Crystal  Case  Theory  Remark  C_Q(⁶⁷Zn) [MHz]  Asymmetry parameter η of the electric field gradient tensor
low-density a-InGaZnO4 model with ρ = 5.53 g·cm⁻³  Zn atom (bonded to 4 O; 3.63 Å from the defect) at interstitial H (charge +1; as a hydroxyl; nearest metals Ga at 2.4 Å, In at 2.7 Å, Ga at 2.8 Å, Zn at 2.9 Å and In at 3.5 Å)  r2SCAN meta-GGA  such values missed their lab check; a learned potential made the glass  -20.6  0.43